* AlPtLa (space group C2/m, #12): r²SCAN avg. NN distance at the Pt site (7 neighbors) 2.782 Å